First-principles data

Crystal & System & Method & Mean Bader charge of Sr [e] & Mean Bader charge of Hf [e] & Mean Bader charge of O [e] \\
\hline
HfO2:Sr (Pca2₁, 3.12% cation-site substitution, 1.56% of O sites vacant for charge balance) & (111) film, +2% biaxial strain, one Hf31SrO63 SQS & r2SCAN+rVV10 & 1.59 & 2.73 & -1.37 \\